Task: estimate the r2SCAN result for WNi3 in P63/mmc (+3.6% biaxial strain in the (11-20) plane, other dimensions held).
Answer: electronic DOS in a window of about ±0.2 eV centered on the Fermi energy 0.873 states/eV per atom, total energy per atom referenced to zero strain 49.65 meV/atom and average in-plane normal stress (+ tensile, − compressive) 17.77 GPa

Task: estimate the HSE06 result for NaLaTi2O6 in P4/mmm.
Answer: computed minimum direct band gap 3.618 eV

Task: estimate the HSE06 result for tetragonal Ca$_{2}$AuCu$_{4}$As$_{3}$ in P$\bar{4}$m2.
Answer: electronic DOS in a window of about ±0.2 eV centered on the Fermi energy 0.190 states/eV per atom

Task: estimate the PBEsol result for monoclinic La$_{4}$NiPt$_{3}$Sn$_{2}$ in Cm (+2% biaxial strain in the (010) plane, other dimensions held).
Answer: electronic DOS in a window of about ±0.2 eV centered on the Fermi energy 0.696 states/eV per atom, total energy per atom referenced to zero strain 11.21 meV/atom and average in-plane normal stress (+ tensile, − compressive) 3.606 GPa